First-principles data

| crystal | case | theory | remark | result |
|---|---|---|---|---|
| perovskite-phase KNbO$_3$ | (110) film biaxially strained by +2%, space group P1, axes a$_{pc}$ ≤ b$_{pc}$, single-domain state at 0 K, mechanically clamped | GGA-PBEsol | the same calculation in r2SCAN+rVV10 missed its lab check; functionals disagree over twofold along one direction; functionals give different space groups; the cell is polar, so this may be a frozen ferroelectric's response; one mode may be slightly unstable | lowest eigenvalue of ε(0) 19.0; median eigenvalue of the static permittivity tensor ε$_s$ 38.6; ε$_{static}$ (largest eigenvalue) 48.3 |
| the reaction Rh(CH2CHCH2)(CO)2* → Rh(CO)2* + CH2CHCH2* on Si-terminated MnP-type RhSi(011) (axes b < a < c) precovered with 3.8 N(CH3)2 per nm² | 1.58 nm² cell | rev-vdW-DF2 | this method missed its lab check on clean surfaces' barriers; the saddle is mainly another motion than the bond's breaking | energy barrier for the surface reaction from the adsorbed initial state 0.73 eV; transition-state level on the energy profile, with the gas-phase reactant as zero -1.42 eV; TS energy shift, covered minus clean surface, gas-referenced 1.26 eV |